At the DFT-PBEsol level, Ni<sub>9</sub>Al<sub>2</sub>Ga (P4/mmm, no. 123) shows an electronic DOS in a window of about ±0.4 eV centered on the Fermi energy of 0.985 states/eV per atom, a spin polarisation of the electronic states near the Fermi level of -24.07 % and a max. atomic spin moment m<sub>s</sub> of 0.242 Bohr magnetons.
At the HISS level, BaPt<sub>4</sub>In<sub>6</sub> (P-6m2, no. 187) shows an electronic DOS in a window of about ±0.4 eV centered on the Fermi energy of 0.264 states/eV per atom.
At the DFT-PBEsol level, Rh<sub>4</sub>LiSn<sub>7</sub> (C2/m, no. 12) (short dopant–dopant distance) shows an electronic DOS in a window of about ±0.4 eV centered on the Fermi energy of 0.452 states/eV per atom.
At the DFT-HSE06 level, Ag<sub>2</sub>CuAl<sub>2</sub> (R-3m, no. 166) shows an electronic DOS in a window of about ±0.4 eV centered on the Fermi energy of 0.253 states/eV per atom.
At the DFT-PBEsol level, Hg<sub>Al</sub> in Zr<sub>3</sub>AlC<sub>2</sub> MAX phase (on 1 of 6 sublattice sites) shows an electronic DOS in a window of about ±0.4 eV centered on the Fermi energy of 0.358 states/eV per atom.
At the vdW-DF-cx level, Ag<sub>Rh</sub> (site 5 of 7) in RhCo (P3m1, no. 156) (doped with 4.76% silver) shows an electronic DOS in a window of about ±0.4 eV centered on the Fermi energy of 1.332 states/eV per atom, a spin polarisation of the electronic states near the Fermi level of -13.79 %, a net spin magnetic moment per cell of 39.69 Bohr magnetons and a max. atomic spin moment m<sub>s</sub> of 1.773 Bohr magnetons.
At the DFT-HSE06 level, Vac<sub>Ga</sub><sup>×</sup> (site 2 of 4) in ordered Ga<sub>0.7</sub>Al<sub>0.3</sub> (P-1, no. 2) (30-site supercell) shows an electronic DOS in a window of about ±0.4 eV centered on the Fermi energy of 0.349 states/eV per atom.
At the DFT-PBEsol level, ordered Sn<sub>0.0625</sub>Ge<sub>0.9375</sub> (P-42m, no. 111) shows an electronic DOS in a window of about ±0.4 eV centered on the Fermi energy of 0.055 states/eV per atom.
According to DFT-HSE06, HfPt6Ag (P4/mmm) has an electronic DOS in a window of about ±0.4 eV centered on the Fermi energy of 0.633 states/eV per atom.
According to GAM, Ta<sub>Sc</sub> (14-fold site) in Sc<sub>4</sub>PtPd<sub>2</sub>Zn (R-3m, no. 166) (on 1 of 16 sublattice sites) has an electronic DOS in a window of about ±0.4 eV centered on the Fermi energy of 0.876 states/eV per atom.
According to DFT-r2SCAN, Cd<sub>Al</sub> in ordered ZrIn<sub>0.5</sub>Al<sub>0.5</sub> (P4/mmm, no. 123) (on 1 of 8 sublattice sites) has an electronic DOS in a window of about ±0.4 eV centered on the Fermi energy of 0.634 states/eV per atom.
According to DFT-HSE06, Y<sub>3</sub>Sb<sub>2</sub>S (P-3m1, no. 164) has an electronic DOS in a window of about ±0.4 eV centered on the Fermi energy of 0.251 states/eV per atom.
At the DFT-PBEsol level, NpS2 (P4/nmm) shows an electronic DOS in a window of about ±0.4 eV centered on the Fermi energy of 1.881 states/eV per atom, a spin polarisation of the electronic states near the Fermi level of 84.84 % and a max. atomic spin moment m<sub>s</sub> of 3.255 Bohr magnetons.
At the GFN1-xTB (tight binding) level, GeSi12C3 (Cm) shows an electronic DOS in a window of about ±0.4 eV centered on the Fermi energy of 0.184 states/eV per atom.
According to DFT-r2SCAN, Ca<sub>Pd</sub><sup>×</sup> (site 3 of 3) in Ca<sub>6</sub>Pd<sub>5</sub>Ag (Cmmm, no. 65) (36-site supercell) has an electronic DOS in a window of about ±0.4 eV centered on the Fermi energy of 0.353 states/eV per atom.
At the vdW-DF-C09 level, Pd<sub>Sn</sub> in NiAs-type SnCu (doped with 12.5% palladium) shows an electronic DOS in a window of about ±0.4 eV centered on the Fermi energy of 0.365 states/eV per atom.
At the r2SCAN+rVV10 level, Ni<sub>Co</sub><sup>×</sup> in CoPdNi<sub>2</sub> (Cm, no. 8) (36-site supercell) shows an electronic DOS in a window of about ±0.4 eV centered on the Fermi energy of 1.080 states/eV per atom, a spin polarisation of the electronic states near the Fermi level of -68.17 %, a net spin magnetic moment per cell of 32.46 Bohr magnetons and a max. atomic spin moment m<sub>s</sub> of 2.099 Bohr magnetons.
At the DFT-HSE06 level, Mn substituting for Ni (next to 6 Fe and 6 Ni) in Fe2Ni7 (P-31m) (1 in 21) (remark: doubtful: the cells may be in different spin or electronic states, so their differences needn't come from the stated change) shows an electronic DOS in a window of about ±0.4 eV centered on the Fermi energy of 0.280 states/eV per atom, a spin polarisation of the electronic states near the Fermi level of -21.50 %, a net spin magnetic moment per cell of 40.83 Bohr magnetons and a max. atomic spin moment m<sub>s</sub> of 3.987 Bohr magnetons.
According to DFT-r2SCAN, In<sub>Co</sub> in full-Heusler MnCo<sub>2</sub>Ge (on 1 of 16 sublattice sites) has an electronic DOS in a window of about ±0.4 eV centered on the Fermi energy of 0.300 states/eV per atom, a net spin magnetic moment per cell of 44 Bohr magnetons and a max. atomic spin moment m<sub>s</sub> of 3.426 Bohr magnetons.
At the N12 level, ordered Hf<sub>1.5</sub>Ti<sub>0.5</sub>CN (C2/m, no. 12) shows an electronic DOS in a window of about ±0.4 eV centered on the Fermi energy of 0.279 states/eV per atom.
At the DFT-PBEsol level, Ga<sub>Si</sub> (next to 8 Mo and 2 Si) in Mo<sub>5</sub>Si<sub>3</sub> (C2/c, no. 15) (on 1 of 12 sublattice sites) shows an electronic DOS in a window of about ±0.4 eV centered on the Fermi energy of 0.635 states/eV per atom.
At the DFT-PBEsol level, Ag substituting for Au in Au (Fm-3m) (6.25% Ag) shows an electronic DOS in a window of about ±0.4 eV centered on the Fermi energy of 0.285 states/eV per atom.
According to BEEF-vdW, AlPt13Pd2 (Amm2) (middle pair) has an electronic DOS in a window of about ±0.4 eV centered on the Fermi energy of 1.307 states/eV per atom.
According to r2SCAN+SOC, Ca<sub>2</sub>Pt<sub>3</sub>InAl<sub>4</sub> (P-4m2, no. 115) has an electronic DOS in a window of about ±0.4 eV centered on the Fermi energy of 0.433 states/eV per atom.